the first transition state in the aqueous cleavage of the Si-Si bond of SiH-Si under the dimer of a nine-atom cage cut from Si(100) and capped with H (a cluster model of silicon) by water (3 further explicit waters, in pure water, direct path with no adduct; at this point: Si-O forms, Si-Si breaks and 2 H transfers) was studied in ωB97M-V/SMD//B3LYP-D4, where its Si-Si WBO (bond to leaving group) equals 0.23, its intrinsic atomic orbital partial charge on the central silicon atom equals 0.60 e, its q_IAO(leaving Si) equals -0.29 e and its forming-bond Si–O Wiberg index equals 0.60.

Within ωB97M-V/SMD//B3LYP-D4, the first transition state in the aqueous oxidation of the Si-Si bond of SiH2(OH)-Si(SiH3)2GeH3 (a cluster model of SiGe) by HO2⁻ (3 further explicit waters, etchant at 1 mol/L, multistep oxidation; at this point: Si-O forms) is found to have a Si-Si WBO (bond to leaving group) of 0.90, an intrinsic atomic orbital partial charge on the central silicon atom of 0.93 e, a q_IAO(leaving Si) of -0.18 e and a forming-bond Si–O Wiberg index of 0.21.